Computed values

Rb3NbO4 [I-42m] (+1.5% biaxial strain in the (100) plane) was studied in HSE06, where its volume per atom equals 24.9 Å³ per atom. Within GLLB-SC, AlFeNaH6 [P312] ((0001)-plane biaxial strain: +1.5%, cell clamped out of plane) is found to have a CBM effective mass of 1.15 mₑ. Ga2CoHf [Cmcm] ((100)-plane biaxial strain: -1%) was studied in PBEsol+DMFT, where its largest paramagnetic-state d-shell local moment at long times equals 0.123 μ_B, its maximum instantaneous local moment of a d shell equals 1.394 μ_B and its quasiparticle mass renormalisation equals 1.207. Within LDA, palladium(II) selenide [P63mc] is found to have an electronic DOS in a window of about ±0.2 eV centered on the Fermi energy of 0.822 states/eV per atom, a mean carrier speed at the Fermi energy of 4.762 10⁵ m/s and a ΔE (vs. R-3m phase) of 181.1 meV atom⁻¹. Within HISS, C10H6Ga2F4N4 [C2/m] (under uniaxial strain of +1.5% in the [001] direction) (remark: doubtful) is found to have a hole conductivity effective mass (directional harmonic mean) of 3.088 mₑ. Within MACE-MPA-0+D3(BJ) (machine-learned potential), Cu2CdI4 [I-42m] is found to have a G_Hill of 9.06 GPa, a VRH-averaged elastic modulus E of 23.95 GPa, an elastic constant C11 of 29.99 GPa, an elastic constant C12 of 21.59 GPa, an elastic constant C13 of 18.16 GPa and an elastic constant C33 of 26.27 GPa. Within PBEsol, PtNa2C6N6 [P-31m] is found to have a bulk elastic modulus of 20 GPa. cobalt digermanide [C2/m] (using the RuGe2 cell parameters) was studied in r2SCAN, where its electronic DOS in a window of about ±0.2 eV centered on the Fermi energy equals 0.506 states/eV per atom. Within SevenNet-l3i5 (machine-learned potential), In2F3 [C2/m] is found to have a G_Hill of 9.21 GPa, a VRH-averaged elastic modulus E of 25.51 GPa, a νH of 0.385, a polycrystalline longitudinal sound velocity of 3.187 km/s, a transverse acoustic velocity vT in polycrystalline form of 1.378 km/s and a Debye temperature from elastic constants of 171.8 K. Ca2RuCoSn4 [Amm2] (+1.5% biaxial strain in the (001) plane) was studied in r2SCAN, where its strain energy equals 5.314 meV atom⁻¹ and its direction-averaged in-plane stress σip (positive for tension) equals 2.547 GPa. Within r2SCAN, PtCo2Fe3Mn2 [C2/m] is found to have a magnetization M of 2.47 Bohr magnetons per atom. Al2Ni3PdTa2 [P3m1] was studied in PET-OMat-S (machine-learned potential), where its elastic constant C44 equals 75.64 GPa, its νH equals 0.305, its polycrystalline longitudinal sound velocity equals 5.384 km/s, its transverse acoustic velocity vT in polycrystalline form equals 2.851 km/s and its Debye temperature from elastic constants equals 391.2 K. Within WC, AlInS3 [P63/mmc] is found to have a hole conductivity effective mass (directional harmonic mean) of 0.775 mₑ. HfZr2S2Se4 [P3m1] (using the Zr2TiS2Se4 cell parameters) was studied in HSE06, where its computed band gap equals 0.74 eV. MgSnPb2Te4 [C2/m] was studied in SevenNet-l3i5 (machine-learned potential) (remark: without LO-TO splitting), where its highest optical phonon frequency at Γ equals 167 cm⁻¹. chalcopyrite SnMgSb2 was studied in PET-OMAD-S (machine-learned potential), where its volume per atom equals 34.3 Å³ per atom. Within PBEsol, PtNi [P2/m] (under uniaxial strain of +3% in the [001] direction, other dimensions fixed) is found to have a mean nearest-neighbour (NN) spacing of 2.573 angstrom, a minimum distance from Pt to its nearest neighbors of 2.553 angstrom and a distance from Pt to its farthest first-shell neighbor of 2.810 angstrom. SiSn [P3m1] (-0.75% biaxial strain in the (0001) plane) was studied in B1WC, where its computed direct band gap equals 1.309 eV. NiCo4Fe4Mn [P4mm] (under uniaxial strain of +3% in the [110] direction) was studied in r2SCAN, where its magnetization M equals 2.14 Bohr magnetons per atom. SnPbSr4S6 [C2/m] was studied in HSE06, where its computed band gap equals 2.43 eV. Within HSE06, Cu3V [P63/mmc] (remark: not the ground state) is found to have a volume per atom of 13.2 Å³ per atom. Within HSE06, AlAuSc2 [P4/mmm] (remark: doubtful) is found to have a G_Hill of 47.93 GPa, a νH of 0.281, a polycrystalline longitudinal sound velocity of 4.861 km/s, a transverse acoustic velocity vT in polycrystalline form of 2.684 km/s and a Debye temperature from elastic constants of 330.4 K. NiAl3S6 [R-3] (using the V3NiS6 cell parameters) was studied in PBEsol, where its computed band gap equals 0.00 eV. Within optB86b-vdW, Cu2SiSe3 [Cm] (50% unlike-species pairs, Cm ordering) is found to have an optical reflectivity at a wavelength of 589 nm of 33.63 %, a refractive index at 589 nm of 3.271, an extinction coefficient κ (λ = 589 nm) of 1.213, a refractive index at 193 nm of 1.896 and an extinction coefficient κ (λ = 193 nm) of 2.018. Within r2SCAN, tetragonal thallium indium ditelluride ((100)-plane biaxial strain: -3%, cell clamped out of plane) is found to have a mean nearest-neighbour (NN) spacing of 2.993 angstrom, a minimum distance from Te to its nearest neighbors of 2.814 angstrom and a distance from Te to its farthest first-shell neighbor of 2.814 angstrom. Within r²SCAN+D3(BJ), W2TaS2Se4 [P3m1] (pressure: 1 GPa) is found to have an electronic DOS in a window of about ±0.2 eV centered on the Fermi energy of 0.293 states/eV per atom. spinel V2MgO4 [Fd-3m] was studied in PBEsol+DMFT (remark: not the ground state), where its largest paramagnetic-state d-shell local moment at long times equals 1.926 μ_B and its maximum instantaneous local moment of a d shell equals 2.144 μ_B. Within r²SCAN+D3(BJ), LiS [P63/mmc] is found to have a ΔEf of -1.16 eV per atom. AuAgLa2O4 [P-1] (under uniaxial strain of +1% in the [010] direction) was studied in SCAN, where its CBM effective mass equals 0.61 mₑ. ordered SnS0.4Se0.4Te0.2 [R3m] was studied in PET-OMat-S (machine-learned potential), where its ΔEf equals -0.40 eV per atom. Within SevenNet-0 (machine-learned potential), Co2RuMo [I4/mmm] (remark: doubtful: it relaxed to a cell whose proportions differ from the given one's by over 8%) is found to have a lowest zone-center optical phonon frequency (negative if imaginary) of 119.3 cm⁻¹. Al4Cu5 [I4/mmm] (under uniaxial strain of -1% in the [100] direction) was studied in MACE-MPA-0 (machine-learned potential), where its strain energy equals 0.493 meV atom⁻¹ and its uniaxial stress (+ tensile, − compressive) equals -1.219 GPa.